Calculated properties

Crystal & Symmetry & System & Method & Calculated smallest valence-to-conduction band gap at the same k-point [eV] \\
\hline
HfGeO4 & R-3m & on the lattice of HfTiO4 & r2SCAN & 2.248 \\